Calculated properties

## H/Ge(100)-(2×1) (1 ML, one H per dimer atom), N atom (in C6H14N; bonded to 2 C, and to Ge of the surface) of the adsorbed product of the step Ge-H* + SiH3(NiPr2) → Ge-NiPr2* + SiH4, 0.78 nm⁻² coverage
HSE06 ΔSCF on r2SCAN+rVV10 geometries results
remark: the product may have lower forms
N 1s BE (vs. E_vac of the adsorbate-free surface, one-point calibration to experiment): 402.04 eV

## clean (10-10) surface of GaN, surface N atom (bonded to 3 Ga, and to C of the adsorbate; level with the adsorbate-free surface's top heavy atom) beside intact adsorbed acetylacetone (enol), 1.01 nm⁻² coverage
PBEsol ΔSCF on r2SCAN+rVV10 geometries results
remark: its lab check passed, but had no case like this; at best metastable, as a reacted form is lower
N 1s BE (vs. E_vac of the adsorbate-free surface, one-point calibration to experiment): 402.47 eV
binding energy offset of the nitrogen 1s photoemission peak from the substrate's own peak: 0.39 eV

## bare β-Si3N4(0001), surface N atom (bonded to H and 2 Si; 0.3 Å below the adsorbate-free surface's top heavy atom) beside reacted hexafluoroacetylacetone (enol) (split into C5HF6O2 (on N and Si) and H (on N)), coverage 0.67 per nm²
PBEsol ΔSCF on r2SCAN+rVV10 geometries results
remark: its lab check passed, but had no case like this; the surface is metastable, as it has a lower form; other products may be lower
N 1s BE (vs. E_vac of the adsorbate-free surface, one-point calibration to experiment): 403.33 eV
binding energy offset of the nitrogen 1s photoemission peak from the substrate's own peak: 0.52 eV

## hydroxylated wurtzite ZnO(0001) surface with 5.6 OH per nm² in bridge sites, N atom (bonded to 2 C and Si, and to Zn of the surface; one of 2 alike) of intact adsorbed SiMe2(NMe2)2, 0.92 nm⁻² coverage
HSE06 ΔSCF on r2SCAN+rVV10 geometries results
remark: its lab check passed, but had no case like this; the slab has an unscreened polarization field; the slab's own field lowers the top's lines by roughly 0.2 eV against the substrate's; a bond of the surface opens
N 1s BE (vs. E_vac of the adsorbate-free surface, one-point calibration to experiment): 402.33 eV

## a-InGaZnO4 (6.9 OH/nm²), N atom (in C6H16N2Zr; bonded to 2 C and Zr; one of 2 alike) of the adsorbed product of the step O-H* + O-Zr(NEtMe)3* → (O)2Zr(NEtMe)2* + HNEtMe (earlier: Zr(NEtMe)4 binds at O-H and loses NEtMe as HNEtMe), 0.86 nm⁻² coverage
HSE06 ΔSCF on r2SCAN+rVV10 geometries results
remark: its lab check passed, but had no case like this; one small patch, and a learned potential made the glass; the surface is metastable, as it has a lower form; the product may have lower forms
N 1s BE (vs. E_vac of the adsorbate-free surface, one-point calibration to experiment): 402.28 eV

## Mo(110) with half a monolayer of O adsorbed at three-fold hollows in a (2×1) pattern, N atom (bonded to 2 C and Ti; one of 2 alike) of intact adsorbed Ti(NMe2)4, 0.89 nm⁻² coverage
PBEsol ΔSCF on r2SCAN+rVV10 geometries results
remark: its lab check passed, but had no case like this; at best metastable, as a reacted form is lower
E_B(N 1s) (E_F = 0, calibrated to one experimental line): 397.99 eV

## a-HfO2 between two TiN(001) contacts, added N atom (bonded to 3 Hf at 2.09 to 2.14 Å and 1 Ti at 2.11 Å; 2.2 Å into the amorphous HfO2 from the electrode's outer plane) at interstitial N (2.2 Å into the amorphous HfO2 from the electrode's outer plane) in a stack
r2SCAN ΔSCF results
remark: atoms' shifts narrowly missed their lab check; one small model of the interface; the stack has a lower, rebuilt form; includes a wider rearrangement of the stack
N 1s core-electron binding energy (CEBE) from the Fermi level, with one-line calibration to experiment: 396.40 eV
ΔE_B(N 1s) relative to the electrode-interior average without the defect: -0.73 eV

## (OH + H)/AlN(10-10) (one Al-OH bond per top Al, one N-H bond per top N), N atom (in C8H25HfN4; bonded to H, 2 C and Hf) of reacted Hf(NMe2)4 (split into C6H18HfN3 (on O) and C2H7N (with H from the slab, with no bond to the surface)), 1.08 nm⁻² coverage
HSE06 ΔSCF on r2SCAN+rVV10 geometries results
remark: its lab check passed, but had no case like this; the surface is metastable, as it has a lower form; other products may be lower
N 1s BE (vs. E_vac of the adsorbate-free surface, one-point calibration to experiment): 404.26 eV
binding energy offset of the nitrogen 1s photoemission peak from the substrate's own peak: 2.37 eV

## surface-hydroxylated m-HfO2(-111) (2.3 OH_t and 2.3 OH_br per nm²), N atom (bonded to 2 C and Si, and to Hf of the surface) of intact adsorbed SiH2(NMe2)2, 0.76 nm⁻² coverage
r2SCAN ΔSCF on r2SCAN+rVV10 geometries results
remark: its lab check passed, but had no case like this; a bond of the surface opens
N 1s BE (vs. E_vac of the adsorbate-free surface, one-point calibration to experiment): 403.80 eV

## θ-TaN(0001), with a full layer of NH in the places of the next N, surface N atom (bonded to 3 Ta, and to Si of the adsorbate; 0.1 Å above the adsorbate-free surface's top heavy atom) beside the adsorbed product of the step N-H* + SiMe3(NMe2) → N-SiMe3* + HNMe2, coverage 1.12 per nm²
r2SCAN ΔSCF on r2SCAN+rVV10 geometries results
remark: its lab check passed, but had no case like this; an idealized termination; the program warned about the relaxation's electronic state; the slab is probably too thin, so it may be 0.4 eV off; the product may have lower forms
E_B(N 1s) (E_F = 0, calibrated to one experimental line): 396.03 eV
binding energy offset of the nitrogen 1s photoemission peak from the substrate's own peak: -1.87 eV
initial-state contribution to the N 1s core-level shift relative to the substrate peak: -1.94 eV
final-state (screening) contribution to the N 1s binding energy shift from the substrate line: 0.07 eV

## a-SiO2 (4.1 OH/nm²), N atom (in a molecule with no bond to the surface; bonded to H and 2 C; accepting an H bond from O) of intact adsorbed HNEtMe, 0.69 nm⁻² coverage
HSE06 ΔSCF on r2SCAN+rVV10 geometries results
remark: its lab check passed, but had no case like this; one small patch, and a learned potential made the glass; the surface is metastable, as it has a lower form; at best metastable, as a reacted form is lower
N 1s BE (vs. E_vac of the adsorbate-free surface, one-point calibration to experiment): 405.35 eV

## a-Al2O3 (7.2 OH/nm²), N atom (bonded to 2 H and C, and to Al of the surface; donating an H bond to O) of intact adsorbed (3-aminopropyl)triethoxysilane, 0.45 nm⁻² coverage
PBEsol ΔSCF on r2SCAN+rVV10 geometries results
remark: its lab check passed, but had no case like this; one small patch, and a learned potential made the glass; the surface is metastable, as it has a lower form
N 1s BE (vs. E_vac of the adsorbate-free surface, one-point calibration to experiment): 405.19 eV

## amorphous Al2O3 film on amorphous InGaZnO4, added N atom (bonded to 1 N at 1.56 Å, 1 Al at 1.84 Å and 1 In at 2.09 Å; 0.2 Å into the amorphous Al2O3 from the interface) at an O vacancy with 2 N in place of 2 O beside it (charge +2; 0.6 Å into the amorphous Al2O3 from the interface) in a stack
r2SCAN ΔSCF on HSE06 geometries results
remark: atoms' shifts narrowly missed their lab check; one small model of the interface; includes a wider rearrangement of the stack; an unsure alignment; atoms move off their sites
core-level N 1s binding energy (on a scale that puts the mean O 1s line of the amorphous Al2O3 at 531 eV, calibrated to one measured line of each element): 397.82 eV

## pristine copper (100) substrate, N atom (in C6H18N3Sn; bonded to 2 C and Sn, and to Cu of the surface) of reacted Sn(NMe2)4 (split into C6H18N3Sn (on Cu) and C2H6N (on Cu)), 0.99 nm⁻² coverage
PBEsol ΔSCF on r2SCAN+rVV10 geometries results
remark: its lab check passed, but had no case like this; other products may be lower
E_B(N 1s) (E_F = 0, calibrated to one experimental line): 398.19 eV

## Si(100)-(2×1):H,OH with one of each on every dimer and all OH along the same edge of the row, N atom (in C6H18N3Sn; bonded to 2 C and Sn; one of 3 alike) of the adsorbed product of the step O-H* + Sn(NMe2)4 → O-Sn(NMe2)3* + HNMe2, 0.85 nm⁻² coverage
r2SCAN ΔSCF on r2SCAN+rVV10 geometries results
remark: its lab check passed, but had no case like this; the surface is metastable, as it has a lower form; the product may have lower forms
N 1s BE (vs. E_vac of the adsorbate-free surface, one-point calibration to experiment): 403.24 eV

## NH-terminated TiN(111) (1 ML of NH on the sites of the next N layer), surface N atom (bonded to H and 3 Ti, and to Hf of the adsorbate; donating an H bond to Cl; 0.1 Å above the adsorbate-free surface's top heavy atom; one of 2 alike) beside intact adsorbed HfCl4, 1.08 nm⁻² coverage
PBEsol ΔSCF on r2SCAN+rVV10 geometries results
remark: its lab check passed, but had no case like this; an idealized termination
E_B(N 1s) (E_F = 0, calibrated to one experimental line): 397.04 eV
binding energy offset of the nitrogen 1s photoemission peak from the substrate's own peak: -0.39 eV

## hydroxylated m-ZrO2(-111) at a bridging OH coverage of 4.5 nm⁻², N atom (bonded to 2 H and C, and to Zr of the surface; donating an H bond to O) of intact adsorbed BuNH2, 0.75 nm⁻² coverage
HSE06 ΔSCF on r2SCAN+rVV10 geometries results
remark: its lab check passed, but had no case like this; a bond of the surface opens
N 1s BE (vs. E_vac of the adsorbate-free surface, one-point calibration to experiment): 404.17 eV

## clean NiSi(010) (Pnma setting, b the shortest axis), N atom (bonded to C and Ta) of intact adsorbed Ta(NtBu)(NEt2)3, 0.44 nm⁻² coverage
RPBE ΔSCF on r2SCAN+rVV10 geometries results
remark: its lab check passed, but had no case like this; the thin slab distorts; the surface is metastable, as it has a lower form; a charge-transfer final state, so the main line may lie higher
E_B(N 1s) (E_F = 0, calibrated to one experimental line): 397.22 eV

## amorphous HfO2 on amorphous In3GaZn2O8, added N atom (bonded to 1 H at 1.02 Å, 1 Zn at 1.96 Å and 2 Hf at 2.12 to 2.19 Å; at the interface) at an O vacancy with added NH (charge 0; 0.1 Å into the amorphous In3GaZn2O8 from the interface) in a stack
HSE06 ΔSCF results
remark: atoms' shifts narrowly missed their lab check; one small model of the interface; a lower structure may be missing
core-level N 1s binding energy (on a scale that puts the mean O 1s line of the amorphous HfO2 at 531 eV, calibrated to one measured line of each element): 397.40 eV

## hydroxyl-terminated beta-Ga2O3 (010) surface carrying 5.8 OH/nm² at terminal sites and 5.8 OH/nm² at bridging sites, N atom (in C6H18N3Ti; bonded to 2 C and Ti; one of 2 alike) of the adsorbed product of the step O-H* + Ti(NMe2)4 → O-Ti(NMe2)3* + HNMe2, 0.73 nm⁻² coverage
PBEsol ΔSCF on r2SCAN+rVV10 geometries results
remark: its lab check passed, but had no case like this; the product may have lower forms
N 1s BE (vs. E_vac of the adsorbate-free surface, one-point calibration to experiment): 402.81 eV

## pristine palladium (111) substrate, N atom (in F2N; bonded to 2 F, and to Pd of the surface) of reacted NF3 (split into F2N (on Pd) and F (on Pd)), 0.95 nm⁻² coverage
r2SCAN ΔSCF on r2SCAN+rVV10 geometries results
remark: its lab check passed, but had no case like this; other products may be lower
E_B(N 1s) (E_F = 0, calibrated to one experimental line): 400.70 eV

## bare Ir(111), N atom (in C2H6N; bonded to 2 C, and to 2 Ir of the surface) of the adsorbed product of the step Ti(NMe2)4 → Ti(NMe2)3* + NMe2*, coverage 0.98 per nm²
RPBE ΔSCF on r2SCAN+rVV10 geometries results
remark: its lab check passed, but had no case like this; the product may have lower forms
E_B(N 1s) (E_F = 0, calibrated to one experimental line): 398.72 eV

## clean (100) surface of MgO, N atom (bonded to 2 C and Zr, and to Mg of the surface; N-C 1.46 Å, N-Zr 2.09 Å, N-surface Mg 2.45 Å) of intact adsorbed Zr(NMe2)4, 0.71 nm⁻² coverage
PBEsol ΔSCF on r2SCAN+rVV10 geometries results
remark: its lab check passed, but had no case like this
N 1s BE (vs. E_vac of the adsorbate-free surface, one-point calibration to experiment): 402.86 eV

## TiO2(001) (anatase, hydroxylated, terminal OH at 4.7 nm⁻²), N atom (in C6H18N3Zr; bonded to 2 C and Zr) of the adsorbed product of the step O-H* + Zr(NMe2)4 → O-Zr(NMe2)3* + HNMe2, 0.78 nm⁻² coverage
PBEsol ΔSCF on r2SCAN+rVV10 geometries results
remark: its lab check passed, but had no case like this; the real surface's full reconstruction is left out; the product may have lower forms
N 1s BE (vs. E_vac of the adsorbate-free surface, one-point calibration to experiment): 403.17 eV

## amorphous Ta2O5 with 4.7 OH per nm², N atom (in C9H17N2Zr; bonded to 2 C and Zr; one of 2 alike) of the adsorbed product of the step O-H* + ZrCp(NMe2)3 → O-Zr(C5H5)(NMe2)2* + HNMe2, coverage 0.79 per nm²
HSE06 ΔSCF on r2SCAN+rVV10 geometries results
remark: its lab check passed, but had no case like this; one small patch, and a learned potential made the glass; the surface is metastable, as it has a lower form; the product may have lower forms
N 1s BE (vs. E_vac of the adsorbate-free surface, one-point calibration to experiment): 402.70 eV

## clean (110) surface of InP, N atom (bonded to 2 C, and to In of the surface) of intact adsorbed pyridine, 0.68 nm⁻² coverage
r2SCAN ΔSCF on r2SCAN+rVV10 geometries results
remark: its lab check passed, but had no case like this; less sure, as electrons probably drifted into a level that the hole pulls down
N 1s BE (vs. E_vac of the adsorbate-free surface, one-point calibration to experiment): 404.68 eV

## bare NiAl(110), N atom (bonded to 2 H and C, and to Al of the surface) of intact adsorbed EtNH2, coverage 1.08 per nm²
RPBE ΔSCF on r2SCAN+rVV10 geometries results
remark: its lab check passed, but had no case like this
E_B(N 1s) (E_F = 0, calibrated to one experimental line): 400.24 eV